Q: What does rev-vdW-DF2//r²SCAN+rVV10 give for the reaction [C4H7O2]* + MoO2Cl2 → Cl* + [C4H7O2]MoO2Cl* at a full inhibitor layer of butanoic acid (bound by nPrCOOH → C4H7O2* + ½ H2; 5.6 per nm²) on bare (100) face of TiN (1.78 nm² cell) (remark: not checked against measurements; from a constrained structure, not a true saddle; the constraint may raise the top)?
A: The transition-state energy (relative to the separated reactants) is 1.40 eV.

Q: What does optB88-vdW//r²SCAN+rVV10 give for tricarbonyl(2,3-dimethylbutadiene)ruthenium adsorbed on ($\bar{1}$11) facet of monoclinic HfO$_{2}$ bearing 2.3 terminal and 2.3 bridging hydroxyl (OH) groups per square nanometer (1.31 nm² cell) (remark: not checked against measurements)?
A: The molecular adsorption energy (negative if bound) is -1.09 eV.

Q: What does transition-state theory on r²SCAN+rVV10 give for HfI4 adsorbed on a full inhibitor layer of pyridine (bound by pyridine → C5H4N* + ½ H2; 4.7 per nm²), less one molecule per cell, on bare W(110) (1.48 nm² cell) (remark: not checked against measurements; it binds more strongly between the inhibitors; with estimated vibrations)?
A: The log10 of the prefactor of molecular desorption in s⁻¹ (250 °C) is 18.8, the log10 of the rate constant of molecular desorption in s⁻¹ (250 °C) is 7.6 and the log10 of the rate constant of molecular desorption in s⁻¹ (350 °C) is 9.4.

Q: What does transition-state theory on rev-vdW-DF2//r²SCAN+rVV10 give for the reaction Mo(PhEt)(PhEt·H)* + H2 → Mo(PhEt·H)(H2)* + PhEt (with the co-reactant's H-H bond parted) on methylated amorphous SiO2 (a model of SiOCH), with 2.8 Si-CH3 and 1.4 OH per nm², carrying the product of O-H* + Mo(PhEt)2 → O-Mo(PhEt)(PhEt·H)* (1.45 nm² cell, gas at 10 Pa) (remark: not checked against measurements; a lower path may exist; an approximate top, which may be no true saddle; its electronic state is in doubt; one patch of a glass that a learned potential made; the precursor's own reaction is doubtful; the slab may have a lower form; with estimated vibrations)?
A: The log10 of the rate constant of the reaction from the adsorbed state in s⁻¹ (250 °C) is -2.3.